Formula & Space group & System & Method & Remark & Result \\
\hline
EtOH adsorbed on a free monolayer of MoS2 & - & molecular adsorbate, areal density 0.72 nm⁻² & rev-vdW-DF2//r2SCAN+rVV10 & not checked against measurements & adsorption energy E$_{ads}$ (negative = exothermic) -0.28 eV \\
CH$_{2}$OH* → HCHO* + H* on Ir(211) & - & - & rev-vdW-DF2 & not checked against measurements & reaction energy with each species adsorbed separately -0.47 eV \\
clean Ru(0001) & - & reaction [C2H3O2]* + MoCl5 → Cl* + [C2H3O2]MoCl4* at a full inhibitor layer of acetic acid (bound by AcOH → C2H3O2* + ½ H2; 7.6 per nm²), less one molecule per cell,, A = 1.57 nm², P = 10 Pa & transition-state theory on rev-vdW-DF2//r2SCAN+rVV10 & not checked against measurements; from a constrained structure, not a true saddle; the adsorbed precursor is ionized, so this holds only at about one per cell; the product can fall back, so it assumes a further step that takes 1 s; the top may be a constrained point on the way into the layer; with estimated vibrations & base-10 logarithm of the per-site net rate in s⁻¹ at 250 °C, assuming no competing reactions 2.1; base-10 logarithm of the per-site net rate in s⁻¹ at 400 °C, assuming no competing reactions -0.7; base-10 logarithm of the per-site net rate in s⁻¹ at 550 °C, assuming no competing reactions -3.1 \\
zinc-blende InAs & F-43m & interstitial Au & r2SCAN+rVV10 with HSE06 band edges + a hydrogenic model with r2SCAN's band mass & a lower state may be missing; spin-orbit coupling matters here, and is left out; less sure for a partly filled d or f shell; this method missed its lab check & trap level E$_{t}$ − E$_{v}$ (+1/0) 0.42 eV; trap depth E$_{c}$ − E$_{t}$ (+1/0) 0.00 eV \\
amorphous phase of AlN & - & one Kr atom, at the bottleneck of one cell, in a ring of 5 Al and 5 N atoms, centered 1.48 Å from the nearest atom of the unperturbed glass, shortest contact Kr–Al 2.50 Å & r2SCAN+rVV10 & a learned potential made the glass; bonds of the glass change; a lower path may be missing & site-to-site jump distance across the barrier 4.4 Å; largest net host-atom displacement for the hop across the barrier 1.5 Å; E$_{m}$ of that single hop from its higher-energy site (coarser settings) 2.08 eV; energy barrier for that single jump from its lower-energy side at coarser settings 3.24 eV \\
rock-salt MgO & - & N interstitial defect (N$_{\mathrm{i}}$), BTE-RTA, T = 300 K, q = -1, n$_{def}$ = 1e20 cm⁻³, carrier-phonon scattering not included & HSE06 (partly with r2SCAN force constants) + T-matrix and Boltzmann transport & the same calculation in r2SCAN missed its lab check on dopants that give free carriers; the defect's scattering is probably a little low & ν at 50% cumulative κ$_{L}$ 5.6 THz; Λ$_{ph}$ at 50% cumulative κ$_{ph}$ 32 nm \\
bare wurtzite ZnO(10-10) & - & ligand transfer O* + SF4 → O-SF3* + F*, which hands F to a top Zn atom (originally bonded to 3 O), 1.34 nm² cell & RPBE//r2SCAN+rVV10 & not checked against measurements & ΔE$_{ads}$ before reaction (negative if bound) -0.46 eV; product energy with respect to the separated reactants -0.48 eV \\
amorphous InGaZnO4 (cooled at 3 K/ps) & - & O atom (neighbours Ga at 1.83 Å (which has 4 O), Zn at 1.91 Å (5 O), In at 2.14 Å (5 O)), defect-free, quenched sample 1, 1 eV broadening, energy scale calibrated to ZnO's measured peak & r2SCAN with half a core hole & not checked against measurements; a learned potential made the glass & X-ray absorption cross-section σ at O K-edge peak 1 of 4 1.07 Mb; maximum cross-section σ$_{max}$ of O K-edge absorption peak 2 of 4 0.97 Mb; O K-edge XAS peak height (absolute cross section, 3rd of 4 peaks) 0.47 Mb; σ$_{abs}$ at the 4th of 4 O K-edge maxima 0.50 Mb \\